Calculations on a neutral Zn vacancy in MgCdZnSe3 (P3m1) (54-atom cell) with r2SCAN (remark: doubtful: the moment doesn't fit the electron count, so bands are partly filled on this k-mesh) yield a net magnetic moment of the simulation cell (spin only) of 1.209 Bohr magnetons and a maximum atom-resolved spin moment of 0.184 Bohr magnetons.
Calculations on ordered PbSr₀.₅Ca₀.₅Te₂ (No. 10) with PBEsol yield a polycrystalline shear wave velocity of 1.883 km/s and an elastic Debye temperature θ_D of 192.9 K.
Calculations on neutral antisite Al on the Ga sublattice (site 2 of 2) in ordered Ga₀.₇₅Al₀.₂₅As (No. 25) (vs. pure elements, 32 atoms/cell) with PBEsol yield a formation enthalpy of -0.23 eV.
Calculations on the (001) surface of IrSbTe (P213) (9.6 Å film) with LDA yield a VBM depth below vacuum of 4.92 eV.